Calculated properties

We ran DFT (PBEsol) on Ca2GaTe4 [P21/m] and found that its enthalpy of formation is -0.94 eV atom⁻¹. We ran rev-vdW-DF2 on platinum niobium sulfide (PtNb2S6) [C2/m, #12] and found that its cell volume per atom is 19.2 A^3/atom. When magnesium cadmium zinc oxide (Mg3Cd2Zn3O8) [Cm, #8] (at 3 gigapascals) is calculated with r2SCAN meta-GGA, the CBM effective mass is 0.28 mₑ. When ordered ZrS1.5Se0.5 [Fmm2, #42] (at 12 gigapascals) is calculated with r²SCAN+D3(BJ), the N(E) within ~0.2 eV of E_F is 0.394 states/eV per atom. When CrPt7 intermetallic [I4/mmm, #139] (+3% [001] uniaxial strain) is calculated with DFT (PBEsol) (remark: doubtful), the strain-induced change in total energy is 9.205 meV/atom. When Tl2TeCl4Br2 [I4/mmm, #139] is calculated with PET-OMAD-S (machine-learned potential), the cell volume per atom is 29.2 A^3/atom. When cadmium antimonide (CdSb2) [I4122, #98] is calculated with HSEsol, the calculated E_g^dir is 0.620 eV. When CsLiTeSe [P3m1] is calculated with MS1, the directionally averaged hole effective mass (harmonic mean) is 1.417 mₑ. When uranium antimonide (USb) [Pm-3m, #221] is calculated with MS0, the N(E) within ~0.2 eV of E_F is 2.222 states/eV per atom, the Fermi-surface average of v_F is 1.190 10⁵ m/s, the spin polarization P close to the Fermi level is 87.23 %, the maximum local spin moment is 2.549 μ_B and the total energy with respect to the NaCl-type structure is -108.5 meV/atom. Measurements on USb (Fm-3m) find an ordered moment of 2.82 μB (for U, antiferromagnetic). We ran HSE06 hybrid DFT on strontium copper sulfide (SrCu2S2) [I4/mmm, #139] and found that its calculated bandgap is 2.05 eV. When SrCd2YTe4 [P2/m] is calculated with MACE-MPA-0 (machine-learned potential), the cell volume per atom is 32.8 A^3/atom. We ran DFT (PBEsol) on YScZr6Cu4 intermetallic [I4mm, #107] and found that its cell volume per atom is 19.2 A^3/atom. We ran DFT-LDA on strontium lead tin sulfide (Sr4PbSnS6) [C2/m, #12] and found that its cell volume per atom is 25.4 A^3/atom. When ScTiCu intermetallic [P-62m, #189] is calculated with PET-OMat-S (machine-learned potential), the cell volume per atom is 17.8 A^3/atom. When PdAuAl2 [P4/mmm] is calculated with r2SCAN meta-GGA, the cell volume per atom is 15.1 A^3/atom. We ran DFT (PBEsol) on Y2Ir2Co [Immm] and found that its enthalpy of formation is -0.57 eV atom⁻¹. We ran MS2 on h-BN [P63/mmc, #194] (ε_biax = -4.5% in the (0001) plane) and found that its CBM effective mass is 0.53 mₑ. When indium copper aluminum oxide (InCuAl2O4) [P-6m2, #187] (-0.75% [11-20] uniaxial strain) is calculated with PET-MAD-S 1.6 (machine-learned potential), the lowest ω_opt(Γ) (< 0 if imaginary) is 64.15 cm-1. When HfV4CN4 [R3m, #160] (same cell size and shape as HfNb4CN4) is calculated with DFT (PBEsol) (remark: doubtful), the nearest-neighbor distance averaged over all atoms is 2.123 Å and the avg. NN distance at the V site (6 neighbors) is 2.219 Å. We ran HSE06 hybrid DFT on Be2Ge2P3Sb [C2, #5] and found that its calculated E_g^dir is 1.425 eV and its directionally averaged hole effective mass (harmonic mean) is 0.218 mₑ. We ran PET-OMAD-S (machine-learned potential) on Ba2GeSe4 [P21/m, #11] (ε_biax = +1% in the (100) plane) and found that its strain-induced change in total energy is 0.796 meV/atom and its direction-averaged in-plane stress σ_ip (positive for tension) is 0.351 GPa. We ran HSE06+BSE on Sr2HFBr2 [P-4m2, #115] and found that its E_b (lowest direct exciton) is 0.590 eV, its photon energy of the first optically allowed exciton resonance is 4.645 eV and its refractive index n at 589 nm with electron-hole interaction is 1.986. We ran r²SCAN+D3(BJ) on niobium selenide (NbSe2) [P63/mmc, #194] (+3% [1-100] uniaxial strain) and found that its N(E) within ~0.4 eV of E_F is 0.611 states/eV per atom, its strain-induced change in total energy is 7.363 meV/atom and its uniaxial stress (+ tensile, − compressive) is 3.779 GPa. We ran HSE06 hybrid DFT on CsLaSTe [R3m, #160] (ε_biax = -3.6% in the (0001) plane) and found that its calculated E_g^dir is 2.499 eV, its strain-induced change in total energy is 21.17 meV/atom and its direction-averaged in-plane stress σ_ip (positive for tension) is -2.560 GPa. We ran DFT-LDA on niobium manganese carbide (NbMnC) [P-62m, #189] and found that its N(E) within ~0.2 eV of E_F is 0.605 states/eV per atom. We ran r2SCAN meta-GGA on Na3Ba3Sb2Bi [P-62m] and found that its cell volume per atom is 36.0 A^3/atom. We ran MACE-MPA-0 (machine-learned potential) on strontium tantalum zirconium oxide (Sr3Ta2ZrO9) [P-3m1, #164] and found that its enthalpy of formation is -3.13 eV atom⁻¹. We ran MS-B86bl on ScTaMoIr intermetallic [F-43m, #216] (same cell size and shape as TiTaMoIr) and found that its N(E) within ~0.2 eV of E_F is 0.912 states/eV per atom and its Fermi-surface average of v_F is 3.433 10⁵ m/s. We ran HSE06 hybrid DFT on chromium boride (Cr2B) [I4/mcm, #140] (+1% [001] uniaxial strain) and found that its N(E) within ~0.2 eV of E_F is 0.380 states/eV per atom, its strain-induced change in total energy is 1.341 meV/atom and its uniaxial stress (+ tensile, − compressive) is 4.325 GPa. When copper mercury aluminum telluride (CuHg2AlTe4) [Pmn21, #31] (-3% strain along the [100] axis, no transverse cell relaxation) is calculated with HSE06 hybrid DFT, the calculated E_g^dir is 0.957 eV and the median optical transition energy E_med is 4.327 eV. We ran PET-OMAD-S (machine-learned potential) on Cu2Sc4AsPSe4 [C222, #21] and found that its polycrystalline shear modulus in the Voigt-Reuss-Hill approximation is 8.09 GPa, its Young's modulus E in the Hill approximation is 23.33 GPa, its ν_H is 0.441, its longitudinal wave velocity of the polycrystalline aggregate is 4.306 km/s, its transverse wave speed c_T in a polycrystalline solid is 1.400 km/s and its Debye temperature (elastic) is 163.5 K. We ran revTPSS on copper aluminum gallium oxide (Cu4AlGaO7) [P63/mmc, #194] and found that its N(E) within ~0.4 eV of E_F is 0.633 states/eV per atom, its spin polarization P close to the Fermi level is -43.54 % and its maximum local spin moment is 0.559 μ_B.